Simulation summary

According to PBEsol ΔSCF on r2SCAN geometries, Ge on Al's site next to Sc on Al's site in wurtzite AlN (P63mc) (charge -1, atom: N with 3 Al at 1.89 to 1.90 Å and 1 Ge at 1.99 Å, 2.0 Å from the defect) (remark: such values missed their lab check) has a N 1s core-level shift relative to the perfect crystal of -0.30 eV.